DFT results

With r2SCAN+rVV10, we obtain for Fe3O6Ti [R3, No. 146] a largest atomic moment of 3.70 μB, a magnetisation of 0.46 T, a size of the spin polarisation at Fermi level of 34 % and a lead of parallel spins over the best other order of -147 meV per magnetic atom.
With PBEsol, we obtain for BaF6HgTl2 [R3, No. 146] an energy of formation of -2.20 eV/atom.
Calculations on Hg3I2Te2 [C2, No. 5] with rev-vdW-DF2 yield an energy of formation of -0.18 eV/atom.
Calculations on Ba2MnO6Ru [R-3m, No. 166] with r2SCAN yield a volume of 13.7 Å³/atom.
Calculations on B2O6RbTa [R-3c, No. 167] with r2SCAN yield a volume of 13.2 Å³/atom.
With r2SCAN+rVV10, we obtain for K2AuBi [Cmcm] a bulk modulus of 19 GPa.
With PBEsol, we obtain for CeAcF6 [P21/m] a volume of 14.5 Å³/atom.
With HSE06, we obtain for orthorhombic O3SrZr [Pnma, No. 62] a calculated least direct gap of 5.35 eV.